Calculated properties

Within EV93, ZrMoSe2Te2 (P-6m2) is found to have a density of states within about 0.2 eV of the Fermi level of 0.548 states/eV per atom.
Within DFT-LDA, MoNbCu3Al3 (P4mm) is found to have a density of states within about 0.2 eV of the Fermi level of 0.658 states/eV per atom.
IrNiCuAl (F-43m) (on the lattice of IrPtCuAl) was studied in GGA-PBEsol, where its density of states within about 0.2 eV of the Fermi level equals 0.531 states/eV per atom, its mean Fermi velocity equals 3.998 10⁵ m/s, its largest spin moment on one atom equals 0.000 μB, its Drude plasma energy (mean over directions) equals 4.724 eV and its resistivity times mean free path, ρλ (mean over directions) equals 12.34 10⁻¹⁶ Ω m².
cubic Zr6CdGa (Pm-3) was studied in HSE, where its density of states within about 0.2 eV of the Fermi level equals 0.367 states/eV per atom.